DFT results

[DSH] monoclinic H₂CdF₄ in C2/m, under 5 GPa: theoretical energy gap = 10.44 eV
[HSE] trigonal MoGeO₂ in P3m1, lattice parameters set to MoSnO₂ values: theoretical energy gap = 0.00 eV
[MN15] tetragonal BaLaS₂F in P4/nmm: theoretical energy gap = 2.68 eV
[SOGGA] InPbSb in R3m: theoretical energy gap = 0.00 eV
[r2SCAN+SOC] monoclinic TaNb₂Mo₂W₆ in Cm, (100)-plane biaxial strain: -1%: theoretical energy gap = 0.00 eV
[r2SCAN+SOC] BaCaTaNbO6 in F-43m, +1% uniaxial strain along [001]: theoretical energy gap = 0.00 eV
[GGA-PBEsol] orthorhombic Sc₄N₂Te₃ in Pnma, uniaxial strain ∥ [100]: +1.5%: theoretical energy gap = 0.89 eV
[DFT-LDA] orthorhombic FePtNiSi₃ in Pmm2: theoretical energy gap = 0.00 eV
[HSE] orthorhombic Ru₂CoNi₄ in Imm2: theoretical energy gap = 0.00 eV
[HSE12s] hexagonal NaBeAs in P6₃/mmc, (101̄0) in-plane biaxial strain of +2%, no out-of-plane cell relaxation: theoretical energy gap = 1.91 eV
[DFT-LDA] Ne in Im-3m: theoretical energy gap = 12.00 eV; vs lab value: Ne (solid): band gap 21.58 eV (from exciton series limit, J=3/2)
[PBEsol+DMFT] tetragonal NbW₄ in I4/m: theoretical energy gap = 0.00 eV